Computed values

HSE06+BSE run on alpha-PbO2-type GeO2 finished: RI at 589 nm (incl. excitons) = 2.065; vs expt.: GeO2 (amorphous): refractive index 1.6 (glass)
r2SCAN run on Mg2Cd4S3Se3 (P3m1), -1% biaxial strain in the (0001) plane (remark: without LO-TO splitting) finished: highest optical phonon frequency at Γ = 371 cm^-1
GAM run on O6PbPdPt2 (Cmmm, no. 65) finished: Debye temperature (elastic) = 324.3 K
PBEsol+DMFT run on spinel MgO4V2, -1.6% [001] uniaxial strain (remark: not the ground state) finished: calculated band-gap energy = 0.00 eV